## barium palladium silicide BaPd2Si (R-3m)
r2SCAN meta-GGA results
D(E) averaged from about 0.2 eV below to about 0.2 eV above EF: 0.559 states/eV per atom
mean Fermi speed: 6.056 10⁵ m/s
free-carrier plasma energy averaged over all directions: 5.859 eV
ωp (basal plane): 7.048 eV
bulk resistivity × MFP, directional mean: 11.48 10⁻¹⁶ Ω m²
ab-plane ρ × λ: 8.062 10⁻¹⁶ Ω m²

## Cu2O2PbS2Sr (P3m1)
optB88-vdW results
theoretical E_gap: 0.00 eV

## S2Se2TeZn5 (R3m), ε_biax = +3% in the (10-10) plane
r2SCAN+D3(BJ) results
theoretical minimum direct energy gap: 0.423 eV

## MgScCuZn intermetallic (F-43m)
r2SCAN meta-GGA results
a-axis lattice constant: 6.438 Å
calculated density: 4.933 g/cc
mean NN distance: 2.788 Å